Simulation summary

rhombohedral Pd₈GdLa₃Cd₄ [R-3m]
functional: PBEsol
remark: doubtful: the cell and its end members may not have kept one structure
energy of mixing from CdLaPd2 and CdGdPd2 in the R-3m structure: 10.92 meV/atom

monoclinic GaFe₅ [C2/m], indium replacing gallium (In_Ga), on 1 of 4 sublattice sites
functional: r²SCAN
substitution energy: 1.15 eV